crystal & symmetry & system & functional & remark & result & expt. \\
\hline
monoclinic indium monoselenide & C2/m, monoclinic & - & GW (G0W0@HSE06) & - & calculated band gap 1.9 eV & InSe (phase not stated): band gap 1.3 eV (300 K) \\
C11b HfPd$_{2}$ & - & - & r2SCAN & - & density of states within about 0.2 eV of the Fermi level 0.562 states/eV per atom; mean Fermi velocity 4.544 10⁵ m/s; shear modulus (Hill average) 48.44 GPa; Young's modulus (Hill average) 133.0 GPa; elastic constant C11 207.3 GPa; elastic constant C12 184.1 GPa & - \\
CuAg$_{5}$As$_{2}$S$_{8}$ & C2, monoclinic & at 0.5 GPa & PBEsol & - & volume 21 Å³/atom & - \\
dibarium trisilicate & P2$_{1}$, monoclinic & (001) plane strained biaxially by +1.5% & PBEsol & doubtful & hole mass (harmonic mean over directions) 4.686 m_e & - \\
RbBe$_{4}$As$_{3}$ (rubidium beryllium arsenide) & P4/mmm, tetragonal & - & PBE0-1/3 & - & calculated band gap 2.1 eV & - \\
Ga$_{2}$Si$_{2}$S$_{5}$O & Cm, monoclinic & - & PBEsol & - & mean electron mass 0.53 m_e & - \\
intermetallic BaAu$_{5}$Zn & I$\bar{4}$m2, tetragonal & - & r2SCAN & - & reflectance at 589 nm 64.09 %; refractive index at 589 nm 2.495; extinction coefficient at 589 nm 3.947; extinction coefficient at 193 nm 1.483 & - \\
ε-iron monosilicide & - & - & r2SCAN & - & onset of strong absorption (10 per μm) 0.844 eV; reflectance at 589 nm 48.16 %; refractive index at 589 nm 4.251; refractive index at 193 nm 2.948; extinction coefficient at 193 nm 2.315 & - \\
Ca$_{2}$AuO$_{2}$Cl & R$\bar{3}$m, rhombohedral & biaxially strained by +2% in the (0001) plane, cell otherwise fixed & HSE06 & - & mean distance to the nearest neighbour 2.276 Å; shortest distance from Ca to its first shell of neighbours 2.286 Å; longest distance from Ca to its first shell of neighbours 2.286 Å & - \\
intermetallic LiTiRhSn & F$\bar{4}$3m, cubic & lattice fixed to that of LiZrRhSn & LDA & - & bulk modulus 101 GPa & - \\
MgHg$_{5}$S$_{3}$Te$_{3}$ & P3m1, trigonal & - & PBEsol & - & bulk modulus 47 GPa & - \\
xenon difluoride & I4/mmm, tetragonal & uniaxial ε_[001] = +1.5%, ε$_{⊥}$ = 0 & HSE06+D3 & - & calculated smallest direct gap 4.839 eV; hole mass (harmonic mean over directions) 1.852 m_e & - \\
NaLiZnS$_{2}$ (sodium lithium zinc sulfide) & P3m1, trigonal & - & LDA & doubtful: it includes the strain energy of another functional's geometry & energy of formation -1.2 eV/atom & - \\
In$_{2}$SeS & P2$_{1}$/m, monoclinic & - & MS-PBEl & - & mean electron mass 0.15 m_e & - \\
SiC2O4 & C2/c & - & mBJ & - & calculated smallest direct gap 2.747 eV & - \\
In$_{2}$AlB$_{2}$N$_{5}$ & R3m, rhombohedral & - & LAK & - & mean electron mass 0.28 m_e & - \\
MgCdSe$_{2}$ (magnesium cadmium selenide) & Amm2, orthorhombic & (100) plane strained biaxially by -0.5% & r2SCAN & - & volume 29 Å³/atom & - \\
NaCd$_{2}$InS$_{4}$ (sodium cadmium indium sulfide) & Cm, monoclinic & - & LDA & doubtful & hole mass (harmonic mean over directions) 0.554 m_e & - \\
Ba$_{3}$SrGe$_{2}$O$_{6}$ & P$\bar{3}$m1, trigonal & - & EV93 & doubtful & mean electron mass 0.83 m_e & - \\
Ru$_{6}$BSi$_{2}$ & P$\bar{6}$2m, hexagonal & - & r2SCAN & doubtful: the cell is unstable against strain in DFT & elastic constant C11 329.1 GPa; elastic constant C12 368.9 GPa; elastic constant C13 185.8 GPa; elastic constant C33 506.8 GPa; elastic constant C44 162.6 GPa & - \\
Li2LaYS4 & I-4m2 & - & PBEsol & - & mean electron mass 0.42 m_e & - \\
V$_{2}$Pt$_{2}$Se$_{5}$Te$_{3}$ & P3m1, trigonal & - & rMS-RPBEl & - & net moment 0.2 μB/atom & - \\
BaCa$_{5}$O$_{6}$ (barium calcium oxide) & C2/m, monoclinic & - & HSE06 & - & lattice constant a 6.062 Å; lattice constant b 10.51 Å; lattice constant c 6.039 Å; density 3.973 g/cm³; mean distance to the nearest neighbour 2.364 Å; β of the conventional cell 109.6 ° & - \\
CdZrN$_{2}$ (cadmium zirconium nitride) & P3m1, trigonal & - & PET-MAD-S 1.6 (machine-learned potential) & without LO-TO splitting & top optical phonon 634 cm-1 & - \\
Ag$_{2}$Zn$_{2}$AlGaSe$_{6}$ & P1, triclinic & - & TASK & - & calculated smallest direct gap 1.561 eV & - \\
CaIrCoSi$_{2}$ (calcium iridium cobalt silicide) & C2, monoclinic & - & r2SCAN & - & calculated band gap 0.0 eV & - \\
α-CTa2 & P-3m1 & at 2.5 GPa & r2SCAN & - & change in volume -0.888 % & - \\
C6H8B2O4 & P-1 & +1.2% biaxial strain in the (010) plane & rVV10 & doubtful & hole mass (harmonic mean over directions) 1.678 m_e & - \\
BiAs$_{2}$SbSe$_{2}$Te$_{4}$ & Pm, monoclinic & - & rev-vdW-DF2 & - & volume 29 Å³/atom & - \\
W$_{4}$Ge$_{3}$Si$_{5}$ & Cm, monoclinic & - & AM05 & - & density of states within about 0.4 eV of the Fermi level 0.172 states/eV per atom & - \\
intermetallic WRu$_{4}$Al$_{3}$ & I4/mmm, tetragonal & - & PET-OMat-S (machine-learned potential) & - & elastic constant C44 114.1 GPa; Poisson's ratio (Hill average) 0.280; longitudinal speed of sound in a polycrystal 6.216 km/s; transverse speed of sound in a polycrystal 3.436 km/s; elastic Debye temperature 473.5 K & - \\
Hf6GeAs2 & P3 & - & r2SCAN & - & lattice constant a 7.225 Å; lattice constant c 7.596 Å; density 12.51 g/cm³; mean distance to the nearest neighbour 2.748 Å & - \\